First-principles data

Crystal	Symmetry	Theory	Result
Sr2Ga2Ge	C2/m	DFT-r2SCAN	mean Bader basin volume (Sr) 21.3 Å³; mean Bader basin volume (Ga) 30.8 Å³; mean Bader basin volume (Ge) 31.2 Å³
potassium sodium silver antimonide (KNa3Ag2Sb2)	Pm	DFT-HSE06	theoretical band gap 1.1 eV